R-3 ScCl3(0001) on P63/mmc MoSe2(0001) was studied in r²SCAN+rVV10, where its ideal work of separation equals 0.208 J m⁻², its shortest interfacial contact distance equals 3.59 angstrom and its interface dipole equals -0.0311 eV.